Calculated properties

Zr$_4$Ta$_2$Si$_4$C (space group C2/m, no. 12); SCAN (remark: doubtful: it includes the strain energy of another functional's geometry); E$_{mix}$ (ref. Zr$_4$Ta$_2$C$_5$ and Zr$_4$Ta$_2$Si$_5$, both C2/m): 38.09 meV per atom